{"formula": "Ru(0001), with a quarter layer of O in hcp hollows (2×2)", "case": "surface O atom (bonded to 3 Ru, and to W of the adsorbate; level with the adsorbate-free surface's top heavy atom) beside reacted WOCl4 (split into Cl3OW (on O and Ru) and Cl (on Ru)), coverage 0.99 per nm²", "xc": "r2SCAN+rVV10", "remark": "other products may be lower", "smallest bonded O–Ru distance [Å]": 2.01, "largest bond length d(O–Ru) [Å]": 2.08, "surface–adsorbate O–W bond length [Å]": 2.27}